GFN1-xTB (tight binding) gives AlAsGa5P5 [No. 8] (1 GPa) a volume of 23.2 Å³/atom.
r²SCAN gives IMn2P [No. 156] (remark: not the ground state) a net moment of 2.20 μB/atom.
GGA-PBE gives ordered Zr0.4Ti0.6N [No. 12] (-1.2% strain applied along the [001] axis) a lattice constant a of 10.34 Å, a lattice constant b of 3.126 Å, a lattice constant c of 7.538 Å, a density of 6.178 g/cm³, a mean distance to the nearest neighbour of 2.131 Å and a shortest distance from Zr to its first shell of neighbours of 2.198 Å.
GGA-PBE predicts that ScLaBiAlO6 [R3] has a mean electron mass of 0.47 m_e.
PET-MAD-S 1.6 (machine-learned potential) gives NbTiSi2 (niobium titanium silicide) [No. 187] an elastic constant C11 of 130.7 GPa, an elastic constant C12 of 140.2 GPa, an elastic constant C13 of 132.2 GPa, an elastic constant C33 of 317.8 GPa and an elastic constant C44 of 145.0 GPa.
SevenNet-l3i5 (machine-learned potential) gives intermetallic In2CoSn [No. 156] a volume of 21.8 Å³/atom.
Experiment gives Br2Fe (P-3m1) an ordered moment of 4.4 μB (hexagonal, for Fe, neutron diffraction). GGA-PBE predicts that CdI2-type Br2Fe [No. 164] has a density of states within about 0.2 eV of the Fermi level of 0.872 states/eV per atom, a mean Fermi velocity of 1.391 10⁵ m/s, a spin polarisation near the Fermi level of -100 % and a largest spin moment on one atom of 3.383 μB.
PBE+D3(BJ) predicts that CuAu-ordered Ga0.5Al0.5As has a mean electron mass of 0.15 m_e.
GGA-PBEsol gives ordered ZnSn0.25Ge0.25Si0.5N2 [No. 1] a mean electron mass of 0.23 m_e.
PET-OMat-S (machine-learned potential) predicts that ScVAs2 (scandium vanadium arsenide) [No. 166] ((0001) biaxial strain, ε = +0.8%) has an energy relative to the unstrained cell of 0.801 meV/atom and a mean in-plane stress, positive in tension of 0.864 GPa.
GGA-PBEsol gives intermetallic NbW6MoPt4 [No. 6] ((010) biaxial strain, ε = +1%) a longest distance from Pt to its first shell of neighbours of 3.068 Å and a strain normal to the (010) plane of -0.777 %.
GGA-PBEsol gives ordered Ge1.5Si1.5N4 [No. 174] ((0001) plane strained biaxially by +1.6%, remaining dimensions unchanged) a calculated smallest direct gap of 2.792 eV.
PET-OMat-S (machine-learned potential) gives Sc2AlInN4 [Pmmm] a volume of 11.2 Å³/atom.
GGA-PBEsol predicts that Ta3WMo4N4 (tantalum tungsten molybdenum nitride) [No. 99] ((001) biaxial strain, ε = +0.75%) has a lattice constant a of 3.081 Å, a lattice constant c of 15.40 Å, a density of 13.25 g/cm³, a mean distance to the nearest neighbour of 2.158 Å, a shortest distance from W to its first shell of neighbours of 2.201 Å and a longest distance from W to its first shell of neighbours of 2.202 Å.
GGA-PBEsol predicts that intermetallic GaSn2 [No. 225] (remark: doubtful) has a density of states within about 0.2 eV of the Fermi level of 0.589 states/eV per atom and a mean Fermi velocity of 10.12 10⁵ m/s.
GGA-PBEsol predicts that ordered Ga0.5Al0.5Sb0.25As0.75 [No. 115] has a mean electron mass of 0.06 m_e.
PET-OMAD-S (machine-learned potential) gives A15 Cr3Ir (+1.6% strain applied along the [110] axis) an energy relative to the unstrained cell of 2.090 meV/atom and a uniaxial stress, positive in tension of 3.444 GPa.
AM05 predicts that ordered Sc0.5Ga0.5BN2 [No. 38] (+0.5% strain applied along the [010] axis) has a volume of 9.0 Å³/atom.
r²SCAN gives C14 Laves phase BaMg2 a density of states within about 0.4 eV of the Fermi level of 0.769 states/eV per atom.
Stillinger-Weber (force field) gives ordered CdS0.4Se0.2Te0.4 [No. 119] (-1.2% strain applied along the [001] axis) an energy relative to the unstrained cell of 0.756 meV/atom and a uniaxial stress, positive in tension of -0.694 GPa.
GGA-PBEsol gives ZrPt2NiSi4 (zirconium platinum nickel silicide) [No. 6] (+2.4% strain applied along the [001] axis) a density of states within about 0.2 eV of the Fermi level of 0.554 states/eV per atom, an energy relative to the unstrained cell of 2.374 meV/atom and a uniaxial stress, positive in tension of 1.994 GPa.
GGA-PBE gives HfV3Se8 (hafnium vanadium selenide) [No. 1] a density of states within about 0.4 eV of the Fermi level of 0.502 states/eV per atom, a spin polarisation near the Fermi level of 74.04 % and a largest spin moment on one atom of 1.761 μB.
PET-OMat-S (machine-learned potential) predicts that Ba2SrTi3O9 [Cmm2] (-1.2% biaxial strain in the (010) plane) has a volume of 12.9 Å³/atom.
optB86b-vdW gives intermetallic Mn3Al [No. 139] ((001) biaxial strain, ε = -2%) a volume of 12.0 Å³/atom.